SiGe3S4Se4 (P1, #1) by LDA => mean electron mass 1.01 electron masses
CaMgGe (P4/nmm, #129) by HSE12s => mean electron mass 0.40 electron masses
ScInS3 (P21/m) by LDA => mean electron mass 0.86 electron masses
BaAlGaB2O7 (R3, #146) by GGA-PBEsol => mean electron mass 0.56 electron masses